Compound, Case, Method, Remark, Result
bare Al(111), "N atom (bonded to 3 Al of the surface) of reacted NO (split into N (on Al) and O (on Al)), coverage 0.91 per nm²", PBEsol ΔSCF on r²SCAN+rVV10 geometries, not checked against measurements; other products may be lower, work-function-corrected N 1s binding energy shift vs. N with 3 bonded H neighbours in NH₃ vapour (Φ of the adsorbate-free surface added) -5.59 eV
α-cristobalite SiO₂(101) slab with single (Q3) silanols at a coverage of 4.9 nm⁻², "N atom (in ClH2NOV; bonded to 2 H and V; donating an H bond to O) of the adsorbed product of the step O-VOCl2* + NH3 → O-VOCl(NH2)* + HCl (earlier: VOCl3 binds at O-H and loses Cl as HCl), adsorbed at an areal density of 0.61/nm²", HSE06 ΔSCF on r²SCAN+rVV10 geometries, not checked against measurements; the product may have lower forms, N 1s BE shift from N with 3 bonded H neighbors in NH₃ vapor -1.25 eV
"Si₃N₄ (amorphous, 4.3 NH₂ + 4.3 NH per nm²)", "N atom (bonded to 2 C and Zr, and to Si of the surface) of intact adsorbed ZrCp(NMe2)3, adsorbed at an areal density of 0.86/nm²", HSE06 ΔSCF on r²SCAN+rVV10 geometries, "not checked against measurements; one small patch, and a learned potential made the glass; the surface is metastable, as it has a lower form; partly dissociated, with a bond stretched by over 18%; a bond of the surface opens", "N 1s CLS relative to gas-phase ZrCp(NMe2)3 reference (N bonded to 2 C and Zr, mean over 3 atoms) 0.72 eV"
clean Cu(111), "N atom (bonded to 2 C and As; one of 2 alike) of intact adsorbed As(NMe2)3, adsorbed at an areal density of 1.14/nm²", RPBE ΔSCF on r²SCAN+rVV10 geometries, not checked against measurements; the hole is probably overscreened in this small cell, "core-level N 1s binding-energy shift (relative to N bonded to 2 C and As in gaseous As(NMe2)3, after adding the adsorbate-free surface's work function) -0.07 eV"
unfunctionalized (0001) face of hexagonal La₂O₃, "N atom (bonded to 2 C and Hf, and to La of the surface; one of 3 alike) of intact adsorbed Hf(NMe2)4, adsorbed at an areal density of 0.83/nm²", PBEsol ΔSCF on r²SCAN+rVV10 geometries, "not checked against measurements; a little less sure, as it converged slowly", N 1s CLS vs. the N site with one Hf and 2 C as bonded neighbours in gas-phase TDMAHf -0.59 eV
SiO₂ film on Si₃N₄, N atom (bonded to 3 Si at 1.72 to 1.79 Å; 3.2 Å from the defect's centre; 0.9 Å into the amorphous SiO2 from the interface) at an N vacancy with added Cl (charge +2; 1.9 Å into the amorphous SiO2 from the interface) in a stack, r²SCAN ΔSCF on HSE06 geometries, atoms' shifts narrowly missed their lab check; one small model of the interface; atoms move off their sites; includes this model's interface dipole, nitrogen 1s binding energy minus its average over the interior of the amorphous Si₃N₄ lacking the defect 2.35 eV
pristine p(2×2)-reconstructed Si(100) with buckled dimers, "N atom (in C8H21N2Si; bonded to H, C and Si) of reacted SiH2(NHtBu)2 (split into C8H21N2Si (on Si) and H (on Si)), adsorbed at an areal density of 0.42/nm²", r²SCAN ΔSCF on r²SCAN+rVV10 geometries, not checked against measurements; other products may be lower, "core-level N 1s binding-energy shift (relative to N bonded to H, C and Si in gaseous SiH2(NHtBu)2) 0.30 eV; initial-state part of the N 1s shift (relative to N bonded to H, C and Si in gaseous SiH2(NHtBu)2) 1.79 eV; final-state (screening) part of the N 1s shift (relative to N bonded to H, C and Si in gaseous SiH2(NHtBu)2) -1.49 eV"
"hydroxylated monoclinic HfO2(001), with 7.6 bridging OH per nm²", "N atom (in C8H24N4Ta; bonded to 2 C and Ta, and to Hf of the surface; one of 2 alike) of the adsorbed product of the step O-H* + Ta(NMe2)5 → O-Ta(NMe2)4* + HNMe2, coverage 0.95 per nm²", HSE06 ΔSCF on r²SCAN+rVV10 geometries, not checked against measurements; the product may have lower forms, "N 1s core-level shift referenced to N with 2 C neighbours and one Ta neighbour in Ta(NMe2)5 vapour, averaged over 5 such atoms -0.04 eV"
hydroxyl-terminated α-Al₂O₃(0001) at a bridging OH coverage of 15.3 nm⁻², "N atom (in C10H24N3W; bonded to 2 C and W) of the adsorbed product of the step O-H* + W(NtBu)2(NMe2)2 → O-W(NtBu)2(NMe2)* + HNMe2, adsorbed at an areal density of 0.73/nm²", PBEsol ΔSCF on r²SCAN+rVV10 geometries, not checked against measurements; the product may have lower forms, core-level N 1s binding-energy shift relative to N bonded to 2 C and W in gaseous W(NtBu)2(NMe2)2 -1.68 eV
0.5 ML O(3-fold hollow)/W(110)-(2×1), "N atom (in C6H18N3Ti; bonded to 2 C and Ti, and to W of the surface) of the adsorbed product of the step Ti(NMe2)4 → Ti(NMe2)3* + NMe2*, adsorbed at an areal density of 0.88/nm²", PBEsol ΔSCF on r²SCAN+rVV10 geometries, not checked against measurements; the product may have lower forms, N 1s BE shift vs. N bonded to 2 C and Ti in Ti(NMe2)4(g) (adsorbate-free surface WF added) 0.59 eV
(010) β-Ga₂O₃ hydroxylated to 5.8 bridging and 5.8 terminal OH/nm², "N atom (in C4H13N2OSn; bonded to 2 C and Sn) of the adsorbed product of the step O-Sn(NMe2)3* + H2O → O-Sn(NMe2)2(OH)* + HNMe2 (earlier: Sn(NMe2)4 binds at O-H and loses NMe2 as HNMe2), adsorbed at an areal density of 0.73/nm²", r²SCAN ΔSCF on r²SCAN+rVV10 geometries, not checked against measurements; the product may have lower forms, N 1s BE shift vs. N bonded to 2 C and Sn in Sn(NMe2)4(g) -0.28 eV; initial-state contribution to the N 1s core-level shift relative to N bonded to 2 C and Sn in gas-phase Sn(NMe2)4 0.48 eV; ΔBE_FS(N 1s) vs. N bonded to 2 C and Sn in gas-phase Sn(N(CH3)2)4 -0.76 eV
wurtzite gallium mononitride, "Re_Ga, charge +4, atom: N with 1 Re at 1.83 Å and 3 Ga at 2.14 Å, 1.8 Å from the defect", r²SCAN ΔSCF, "such values missed their lab check; less sure, as charge may have moved towards the hole", "EB(N 1s) − EB(N 1s, perfect crystal) 2.86 eV; core-hole screening component of the nitrogen 1s XPS chemical shift vs. the defect-free crystal -0.45 eV"
Si3N4 on the polar faces of GaN, N atom (bonded to 2 Si at 1.63 to 1.65 Å with an angle of 118°; 2.8 Å from the defect's centre; 3.5 Å into the amorphous Si3N4 from the interface at the Ga face (0001) of GaN) at an N vacancy (charge 0; spin moment 1 μB; 5.1 Å into the amorphous Si3N4 from the interface at the Ga face (0001) of GaN) in a stack, r²SCAN ΔSCF on HSE06 geometries, atoms' shifts narrowly missed their lab check; one small model of the interface; the mean of any spin-split line; includes a wider rearrangement of the stack; atoms move off their sites; a lower structure may be missing; includes this model's interface dipole, N 1s XPS chemical shift relative to the average binding energy inside defect-free GaN -1.84 eV
hydroxyl-covered monoclinic ZrO₂(001) with a bridging OH density of 7.5 × 10¹⁴ cm⁻², "N atom (in C12H29N3Ta; bonded to 2 C and Ta) of the adsorbed product of the step O-H* + Ta(NtBu)(NEt2)3 → O-Ta(NtBu)(NEt2)2* + HNEt2, adsorbed at an areal density of 0.93/nm²", HSE06 ΔSCF on r²SCAN+rVV10 geometries, not checked against measurements; the product may have lower forms, core-level nitrogen 1s binding-energy shift relative to N bonded to 2 C and Ta in gaseous Ta(NtBu)(NEt2)3 -0.42 eV